Computed values

| Compound | Case | Method | Computed band gap [eV] | experiment |
|---|---|---|---|---|
| CsCl-type PtSc (110) | 9.2 Å film | r2SCAN+SOC | 0.00 | bulk PtSc (CsCl type, Pm-3m): band gap = 0 eV (a metal, no gap) |